Calculated properties

the acid hydrolysis of the Si–C bond in SiF3-CH2SiH3 (a cluster model of SiC or SiCO) by H3O⁺ in aqueous solution (3 further explicit waters, etchant at 1 mol/L, associative path) was studied in ωB97M-V/SMD//B3LYP-D4 (remark: this method missed its lab check; probably too high, as the hydronium must stay beside the bond), where its Gibbs free energy of activation ΔG‡ at 25 °C for the greatest climb from the reactants or any previously reached minimum equals 182.1 kJ mol⁻¹, its log10 of the pseudo-first-order Eyring rate constant per bond in s⁻¹ at 25 °C and 1 mol/L etchant equals -19.1 and its base-10 logarithm of the second-order rate constant per bond in L/(mol·s) from the Eyring equation at 25 °C and infinite dilution equals -19.1. the aqueous cleavage of the Si-N bond of Si(NH2)(OH)2-NHSiH3 (a cluster model of silicon nitride) by F⁻ (3 further explicit waters, etchant at 1 mol/L, an alternative to the lowest path found, associative path) was studied in PBE0-D3(BJ)/SMD//B3LYP-D4 (remark: this method missed its lab check; ωB97M-V's Si-N barriers are far below those from measured etch rates), where its Gibbs free energy of activation ΔG‡ at 25 °C for the greatest climb from the reactants or any previously reached minimum equals 70.6 kJ mol⁻¹. Within LC-ωPBE-D3(BJ)/SMD//B3LYP-D4, the Si-Sn oxidation reaction of SiH3-SnH3 (a molecular model of SiGeSn) with aqueous peroxyacetic acid (3 further explicit waters, etchant at 1 mol/L, one-step oxidation) (remark: this method missed its lab check) is found to have a Gibbs free energy of activation ΔG‡ at 25 °C for the greatest climb from the reactants or any previously reached minimum of 122.1 kJ mol⁻¹ and a log10 of the pseudo-first-order Eyring rate constant per bond in s⁻¹ at 25 °C and 1 mol/L etchant of -8.6. the aqueous etch step in which OH⁻ breaks the Si-O bond of the Al-silicate cluster Si(OH)3-OAl(OH)2(H2O) (3 further explicit waters, etchant at 1 mol/L, associative path) was studied in r2SCAN-D4/SMD//B3LYP-D4 (remark: this method missed its lab check; the metal has fewer neighbors than in many solids, so may react far more easily than its film; the metal may hold too few waters; forms with a further bridge, which can be much lower, were left out), where its Gibbs free energy of activation ΔG‡ at 25 °C for the greatest climb from the reactants or any previously reached minimum equals 107.3 kJ mol⁻¹ and its log10 of the pseudo-first-order Eyring rate constant per bond in s⁻¹ at 25 °C and 1 mol/L etchant equals -6.0. Si–N bond cleavage in Si(NHSiH3)3-NH2 (a silicon nitride cluster model) by OH⁻ with N(CH3)4⁺ in aqueous solution (3 further explicit waters, etchant at 1 mol/L, its parts already together, associative path) was studied in ωB97M-V/SMD//B3LYP-D4 (remark: this method missed its lab check; ωB97M-V's Si-N barriers are far below those from measured etch rates), where its Gibbs free energy of activation ΔG‡ at 25 °C for the greatest climb from the reactants or any previously reached minimum equals 49.2 kJ mol⁻¹ and its log10 of the Eyring rate constant per bond (s⁻¹) at 25 °C and 1 M preassociated etchant equals 4.2. splitting of Si(CH3)2(OH)–CH3 (a cluster mimicking low-k organosilica) at the Si–C bond by HF under aqueous conditions (3 further explicit waters, etchant at 1 mol/L, dissociative path) was studied in ωB97M-V/C-PCM//B3LYP-D4 (remark: this method missed its lab check), where its Gibbs free energy of activation ΔG‡ at 25 °C for the greatest climb from the reactants or any previously reached minimum equals 167.3 kJ mol⁻¹ and its log10 of the pseudo-first-order Eyring rate constant per bond in s⁻¹ at 25 °C and 1 mol/L etchant equals -16.5. OH⁻-induced splitting of GeH(SiH3)(OH)-SiH3 (SiGe model cluster) at its Ge–Si bond under aqueous conditions (3 further explicit waters, etchant at 1 mol/L, associative path) was studied in LC-ωPBE-D3(BJ)/SMD//B3LYP-D4 (remark: this method missed its lab check; ωB97M-V's barriers for Ge and SiGe are far above those from measured etch rates), where its Gibbs free energy of activation ΔG‡ at 25 °C for the greatest climb from the reactants or any previously reached minimum equals 96.6 kJ mol⁻¹ and its log10 of the pseudo-first-order Eyring rate constant per bond in s⁻¹ at 25 °C and 1 mol/L etchant equals -4.1. Within PBE0-D3(BJ)/SMD//B3LYP-D4, the aqueous cleavage of the Si-N bond of Si(NH2)2(OH)-NH2 (a cluster model of silicon nitride) by H3PO4 (3 further explicit waters, etchant at 1 mol/L, associative path) (remark: this method missed its lab check; ωB97M-V's Si-N barriers are far below those from measured etch rates) is found to have a Gibbs free energy of activation ΔG‡ at 25 °C for the greatest climb from the reactants or any previously reached minimum of 44.3 kJ mol⁻¹ and a log10 of the pseudo-first-order Eyring rate constant per bond in s⁻¹ at 25 °C and 1 mol/L etchant of 5.0.